Computed values

LiVF3 (space group R3c)
functional: r2SCAN+U
magnetic moment: 0.60 μB/atom

intermetallic Ba2AgAl7 (space group P-4m2, no. 115)
functional: r²SCAN
ε_2^inter(3 eV): 17
ε_2^inter(5 eV): 4.4

intermetallic Ti3CoNi2 (space group P4/mmm, no. 123)
functional: r²SCAN
density of states at the Fermi level: 0.86 per eV per atom

NpNi2 (space group Fd-3m)
functional: r²SCAN
Fermi-level DOS projected onto Np 6d orbitals (per eV per Np atom): 0.16
Fermi-level DOS projected onto Np 5f orbitals (per eV per Np atom): 0.54
Fermi-level DOS projected onto Ni 3d orbitals (per eV per Ni atom): 0.32

Li6Sb2S7 (space group C2/m, no. 12)
functional: r²SCAN
main component V_zz of the EFG tensor at Sb: -9.13 ×10²¹ V/m²
EFG asymmetry parameter η at the Sb site: 0.21
magnitude of the Sb quadrupole coupling constant: 120 MHz
maximum antimony nuclear quadrupole resonance (NQR) frequency: 35.7 MHz

Li2HgGeF8 (space group C2/m, no. 12)
functional: r²SCAN
theoretical bandgap: 3.58 eV

Ca6Pd2Ga (space group Immm)
functional: r²SCAN
mean atoms-in-molecules (AIM) basin volume for Ca: 18.4 Å3
mean atoms-in-molecules (AIM) basin volume for Pd: 43.2 Å3
mean atoms-in-molecules (AIM) basin volume for Ga: 53.9 Å3

calcium manganese niobium nitride (Ca3MnNb3N8) (space group R-3m, no. 166)
functional: r²SCAN
incompressibility: 183 GPa

intermetallic Mg14NiGa (space group Amm2, no. 38)
functional: r²SCAN
magnitude of the Ga quadrupole coupling constant: 8.15 MHz
maximum gallium nuclear quadrupole resonance (NQR) frequency: 4.54 MHz

intermetallic Mg5MnAu6 (space group Immm, no. 71)
functional: r²SCAN
mean atoms-in-molecules (AIM) basin volume for Mg: 5.7 Å3
mean atoms-in-molecules (AIM) basin volume for Mn: 11.8 Å3
mean atoms-in-molecules (AIM) basin volume for Au: 28.0 Å3

FeH2C8O8F12 (space group P-1, no. 2)
functional: r2SCAN+U+rVV10
average spin moment per Fe atom including induced moments: 4 Bohr magnetons

rubidium sodium indium bromide (Rb2NaIn3Br6) (space group C2/m, no. 12)
functional: HSE06
theoretical bandgap: 3.23 eV

copper manganese palladium oxide (CuMnPdO4) (space group Imma, no. 74)
functional: r2SCAN+U
magnitude of the Mn quadrupole coupling constant: 28.2 MHz
maximum manganese nuclear quadrupole resonance (NQR) frequency: 7.72 MHz

holmium cobalt silicide (Ho5Co4Si14) (space group P21/c, no. 14)
functional: r²SCAN
mean atoms-in-molecules (AIM) basin volume for Ho: 15.0 Å3
mean atoms-in-molecules (AIM) basin volume for Co: 13.3 Å3
mean atoms-in-molecules (AIM) basin volume for Si: 17.0 Å3

Sr2CaReO6 (space group P21/c)
functional: r²SCAN
d(log moment)/d(log volume): 0.30
bulk modulus of elasticity: 125 GPa

Ca6Ge2O (space group Fm-3m, no. 225)
functional: r2SCAN shifted to the HSE06 gap
RI (long-wavelength limit): 3.73
ε_inf: 13.9
n(589 nm): 3.54
optical absorption edge at 1 μm⁻¹ (direct transitions only): 0.83 eV
theoretical offset of the absorption onset above the band gap: 0.05 eV
optical absorption edge at 10 μm⁻¹ (direct transitions only): 1.28 eV